Computed values

| compound | symmetry | system | method | result |
|---|---|---|---|---|
| Cd2ZnS2Se | Imm2, No. 44 | (010) plane strained biaxially by -0.8% | PET-OMAD-S (machine-learned potential) | E_strained − E_unstrained 0.962 meV per atom; average in-plane normal stress (+ tensile, − compressive) -0.786 GPa |
| Ga2TeSe | P-6m2 | -2% uniaxial strain along [11-20] | PET-OMAD-S+D3(BJ) (machine-learned potential) | E_strained − E_unstrained 2.482 meV per atom; uniaxial stress (tension positive) -1.593 GPa |
| Fe2CoPtNi4 | Pmm2 | +4.5% uniaxial strain along [010], other dimensions held | EAM (force field) | E_strained − E_unstrained 14.32 meV per atom; uniaxial stress (tension positive) 8.539 GPa |
| wurtzite-derived zinc silicon nitride | - | (010) plane strained biaxially by +2% | PET-MAD-S 1.6 (machine-learned potential) | E_strained − E_unstrained 10.41 meV per atom; average in-plane normal stress (+ tensile, − compressive) 7.928 GPa |